thermal NiCp(NO)/O2/CH3OH ALD of Ni on Ni(111), doses: 10 Pa for 2 s then 100 Pa for 10 s then 100 Pa for 10 s, with 5 s purges / a mean-field microkinetic model on optB88-vdW//rev-vdW-DF2 (worse than guessing on published processes) (remark: this model missed its lab check; the model has no sink for the precursor's carbon, so any that stays limits growth; saturation is unsure, as dense layers rebuild the surface; no growth of Ni, with solid NiO favoured; that may be false, as this functional puts deposition too far uphill) / net Ni growth per cycle at 100 °C: 0.00 atoms/nm²
thermal ALD of NiSi on Ni/Si-terminated NiSi(111) from Ni(iPr-amd)2, then Si2Cl6, then H2, doses: 10 Pa for 2 s then 100 Pa for 10 s then 100 Pa for 10 s, with 5 s purges, iPr-amd: N,N'-diisopropylacetamidinate / a mean-field microkinetic model on rev-vdW-DF2 (worse than guessing on published processes) (remark: this model missed its lab check; growth from the precursor alone may be false; the precursor already loosens a ligand as it lands; the model has no sink for the precursor's carbon, so any that stays limits growth; self-limited growth, off the film's composition) / net Ni growth per cycle at 400 °C: 1.8 atoms/nm²